Calculated properties

| formula | symmetry | case | functional | atomic volume [Å³/atom] |
|---|---|---|---|---|
| FeNi₂Te₄ | C2/m | under an applied pressure of 10 GPa | hybrid DFT (HSE06) | 18 |